At the r2SCAN ΔSCF on r2SCAN+rVV10 geometries level, a surface Hf atom (bonded to 6 O, and to F of the adsorbate; 1.0 Å below the adsorbate-free surface's top heavy atom) beside reacted HF (split into F (on Hf) and H (on O)) on hydroxylated (001) surface of monoclinic HfO2 with 7.6 bridging OH groups per nm² (coverage 0.95 per nm²) (remark: its lab check passed, but had no case like this; other products may be lower; less sure for a transition metal in a compound) shows a core-level Hf 4f7/2 binding-energy shift (relative to the substrate's own line) of 0.43 eV, an initial-state part of the Hf 4f7/2 shift (relative to the substrate's own line) of 0.08 eV and a final-state (screening) part of the Hf 4f7/2 shift (relative to the substrate's own line) of 0.35 eV.